DFT results

## monoclinic TlInPbBr<sub>2</sub>I<sub>2</sub> (No. 8)
PBEsol results
polycrystalline shear wave velocity: 1.030 km s⁻¹
θ<sub>D</sub> from the mean sound velocity: 103.2 K

## rhombohedral strontium gold arsenide (Sr<sub>2</sub>AuAs) (No. 160)
PBEsol results
polycrystalline shear wave velocity: 1.611 km s⁻¹
θ<sub>D</sub> from the mean sound velocity: 169.1 K

## orthorhombic KRbNa<sub>2</sub>Cd<sub>2</sub>Te<sub>4</sub> (No. 21)
vdW-DF-cx results
polycrystalline shear wave velocity: 1.446 km s⁻¹
θ<sub>D</sub> from the mean sound velocity: 148.9 K

## TaV5Sn6 (Immm)
PET-MAD-S 1.6 (machine-learned potential) results
polycrystalline shear wave velocity: 2.927 km s⁻¹
θ<sub>D</sub> from the mean sound velocity: 353.1 K

## orthorhombic magnesium selenate (No. 31)
PBEsol results
polycrystalline shear wave velocity: 3.188 km s⁻¹
θ<sub>D</sub> from the mean sound velocity: 462.8 K

## cubic yttrium scandium sulfide (YSc<sub>3</sub>S<sub>4</sub>) (No. 221)
PET-OMAD-S (machine-learned potential) results
polycrystalline shear wave velocity: 3.575 km s⁻¹
θ<sub>D</sub> from the mean sound velocity: 453.1 K

## orthorhombic intermetallic Ca<sub>3</sub>Y<sub>2</sub>LuRh<sub>6</sub> (No. 65)
PET-OMAD-S (machine-learned potential) results
polycrystalline shear wave velocity: 2.098 km s⁻¹
θ<sub>D</sub> from the mean sound velocity: 261.9 K

## monoclinic Ag<sub>2</sub>CdGeTe<sub>2</sub>Se<sub>2</sub> (No. 5)
MACE-MPA-0 (machine-learned potential) results
polycrystalline shear wave velocity: 1.451 km s⁻¹
θ<sub>D</sub> from the mean sound velocity: 155.9 K

## CrRe3Fe2Al2 (Fmmm)
SevenNet-0 (machine-learned potential) results
remark: doubtful: it relaxed to a cell whose proportions differ from the given one's by over 8%
polycrystalline shear wave velocity: 1.793 km s⁻¹
θ<sub>D</sub> from the mean sound velocity: 255.0 K

## monoclinic tin silicide (SnSi<sub>2</sub>) (No. 12)
PBEsol results
polycrystalline shear wave velocity: 3.330 km s⁻¹
θ<sub>D</sub> from the mean sound velocity: 379.9 K

## monoclinic Sr<sub>2</sub>YLuAg<sub>2</sub>Se<sub>6</sub> (No. 8)
PET-MAD-S 1.6 (machine-learned potential) results
polycrystalline shear wave velocity: 2.053 km s⁻¹
θ<sub>D</sub> from the mean sound velocity: 230.3 K

## monoclinic VMoSiGe<sub>3</sub> (No. 8)
PET-OMat-S (machine-learned potential) results
polycrystalline shear wave velocity: 3.985 km s⁻¹
θ<sub>D</sub> from the mean sound velocity: 534.8 K